Simulation summary

With r2SCAN+rVV10, we obtain for USb<sub>2</sub> [No. 129] a volumetric mass density of 9.71 g/cm^3. Experimentally, it has a density of 10.04 g/cm³ (tetragonal).

With r2SCAN meta-GGA, we obtain for AcCrOSe2 [C2/m] a 3d-projected electron count per Cr site in the occupied bands of 4.5, a mean energy of the filled chromium 3d states measured from the Fermi level of -2.55 eV, a 6d-projected electron count per Ac site in the occupied bands of 1.3, a mean energy of the filled actinium 6d states measured from the Fermi level of -3.71 eV, a 5f-projected electron count per Ac site in the occupied bands of 0.4 and a mean energy of the filled actinium 5f states measured from the Fermi level of -3.24 eV.

With r2SCAN meta-GGA, we obtain for CuV2O6 [P-1] a 3d-projected electron count per Cu site in the occupied bands of 9.1, a centroid of the occupied Cu 3d PDOS (E<sub>VBM</sub> = 0) of -1.99 eV, a 3d-projected electron count per V site in the occupied bands of 2.9, a centroid of the occupied V 3d PDOS (E<sub>VBM</sub> = 0) of -3.81 eV, a 2p-projected electron count per O site in the occupied bands of 4.8 and a centroid of the occupied O 2p PDOS (E<sub>VBM</sub> = 0) of -3.03 eV.

Calculations on RuIr<sub>3</sub>O<sub>8</sub> [No. 71] with r2SCAN meta-GGA yield a 44 component of the elastic stiffness tensor in Voigt notation of 30.0 GPa, a 55 component of the elastic stiffness tensor in Voigt notation of 120 GPa and a 66 component of the elastic stiffness tensor in Voigt notation of 115 GPa.

With r2SCAN meta-GGA, we obtain for MnPd<sub>6</sub>Cu [No. 225] an imaginary part of the interband dielectric function at 3 eV of 11 and an imaginary part of the interband dielectric function at 5 eV of 5.7.

Calculations on BaSr<sub>2</sub>Fe<sub>2</sub>O<sub>6</sub> [No. 139] with HSE06 hybrid DFT yield a theoretical minimum direct energy gap of 3.13 eV.

Calculations on SrCa<sub>3</sub>Ti<sub>4</sub>O<sub>12</sub> [No. 6] with r2SCAN meta-GGA yield a r2SCAN band gap without spin-orbit coupling of 2.73 eV.

Calculations on MoNi<sub>6</sub>Pd [No. 123] with r2SCAN meta-GGA yield a modulus of elasticity in shear of 94.7 GPa, a Young's modulus E of 249 GPa, a ν of 0.31, a volumetric mass density of 9.91 g/cm^3, a B of 223 GPa and a universal elastic anisotropy index of 0.65.

Calculations on SrAu<sub>4</sub>Sb [No. 216] with r2SCAN meta-GGA yield an EFG tensor eigenvalue V<sub>zz</sub> for Sr of 0.00 ×10²¹ V/m² and an EFG tensor eigenvalue V<sub>zz</sub> for Sb of 0.00 ×10²¹ V/m².

Calculations on KInSnCl<sub>6</sub> [No. 149] with r2SCAN meta-GGA yield a r2SCAN band gap without spin-orbit coupling of 3.00 eV.

With r2SCAN + spin-orbit coupling, we obtain for C<sub>18</sub>H<sub>14</sub>O<sub>4</sub> [No. 2] a magnitude of the valence-band spin splitting of 0.00 meV, a valence-band spin-splitting strength α<sub>v</sub> of 0.00 eV Å, a spin splitting Δ<sub>CB</sub> of 0.00 meV and a spin-splitting parameter α of the conduction band of 0.00 eV Å.

With r2SCAN meta-GGA, we obtain for RhPd<sub>2</sub>Cu<sub>5</sub> [No. 139] a modulus of elasticity in shear of 47.5 GPa, a Young's modulus E of 131 GPa, a ν of 0.38, a volumetric mass density of 10.3 g/cm^3, a B of 178 GPa and a universal elastic anisotropy index of 8.2.